{"formula": "Ga(iPr)3 adsorbed on hydroxylated α-Al2O3(0001), with 15.3 bridging OH per nm²", "case": "coverage 0.73 per nm², intact", "xc": "r2SCAN+rVV10", "E_def,surf [eV]": 0.17, "ΔE_def of the adsorbate [eV]": 0.54, "interaction energy between the deformed adsorbate and the deformed surface [eV]": -1.84, "nonlocal dispersion contribution to the adsorption energy [eV]": -0.70}
{"formula": "aniline adsorbed on Si(100)-(2×1), with one H on each dimer atom", "case": "0.85 intact molecules per nm²", "xc": "r2SCAN+rVV10", "E_def,surf [eV]": 0.01, "ΔE_def of the adsorbate [eV]": 0.01, "interaction energy between the deformed adsorbate and the deformed surface [eV]": -0.40, "nonlocal dispersion contribution to the adsorption energy [eV]": -0.25}
{"formula": "2,2,6,6-tetramethyl-3,5-heptanedione (enol) adsorbed on amorphous SiO2 with 4.1 F per nm²", "case": "0.69 intact molecules per nm²", "xc": "r2SCAN+rVV10", "remark": "one small patch, and a learned potential made the glass; the surface is metastable, as it has a lower form", "E_def,surf [eV]": 0.04, "ΔE_def of the adsorbate [eV]": 0.01, "interaction energy between the deformed adsorbate and the deformed surface [eV]": -0.84, "nonlocal dispersion contribution to the adsorption energy [eV]": -0.53}
{"formula": "TiCl4 on 4H-SiC(000-1) terminated by one H atom per surface C atom", "case": "1.02 intact molecules per nm²", "xc": "r2SCAN+rVV10", "remark": "the gap nearly closes, so it's sensitive to the cell and method", "E_def,surf [eV]": 0.00, "ΔE_def of the adsorbate [eV]": 0.00, "interaction energy between the deformed adsorbate and the deformed surface [eV]": -0.39, "nonlocal dispersion contribution to the adsorption energy [eV]": -0.29, "change in zero-point energy upon adsorption [eV]": 0.00, "maximum harmonic frequency of the adsorbate [cm-1]": 500}
{"formula": "PH3 adsorbed on Si0.5Ge0.5(100)-(2×1), with one H on each dimer atom", "case": "coverage 0.82 per nm², intact", "xc": "r2SCAN+rVV10", "remark": "one random arrangement of the alloy", "E_def,surf [eV]": 0.01, "ΔE_def of the adsorbate [eV]": 0.00, "interaction energy between the deformed adsorbate and the deformed surface [eV]": -0.24, "nonlocal dispersion contribution to the adsorption energy [eV]": -0.15, "change in zero-point energy upon adsorption [eV]": 0.04, "maximum harmonic frequency of the adsorbate [cm-1]": 2406}
{"formula": "CH4 adsorbed at the a-HfO2 surface with an F density of 6.7 per nm²", "case": "0.84 intact molecules per nm²", "xc": "r2SCAN+rVV10", "remark": "one small patch, and a learned potential made the glass; the surface is metastable, as it has a lower form", "E_def,surf [eV]": 0.02, "ΔE_def of the adsorbate [eV]": 0.01, "interaction energy between the deformed adsorbate and the deformed surface [eV]": -0.34, "nonlocal dispersion contribution to the adsorption energy [eV]": -0.15, "change in zero-point energy upon adsorption [eV]": 0.04, "maximum harmonic frequency of the adsorbate [cm-1]": 3157}